When Li2CaBeN2 in R-3m is calculated with HSE06, the computed E_g is 2.99 eV.

When monoclinic Cl6 Cu1 Mn1 Rb2 in C2 is calculated with r2SCAN+U+rVV10, the computed E_g is 0.44 eV.

When tetragonal Ga1 Mg2 Na1 S4 in I-42m is calculated with HSE06, the computed E_g is 4.18 eV.

When CONBr in Cmc21 is calculated with HSE06+D3, the computed E_g is 4.21 eV.